Computed values

InGaZnO4 (amorphous), In atom (bonded to 6 O; 3.86 Å from the defect) at interstitial H (charge -1; as H on metal; nearest metals In at 1.8 Å, In at 1.9 Å, Ga at 3.1 Å, Ga at 3.2 Å and Zn at 3.4 Å); DFT-r2SCAN (remark: not checked against measurements; a learned potential made the glass; usually not the lowest form at this charge; includes a lasting rearrangement of the glass; without the cell's charged background, about 0.2 eV higher per unit of positive charge; with the core hole its sign may differ); initial-state In 1s core-level shift (CLS) from the mean In binding energy in the defect-free film: 0.12 eV; initial-state indium 1s core-electron binding energy minus that of the same atom without the defect: 0.08 eV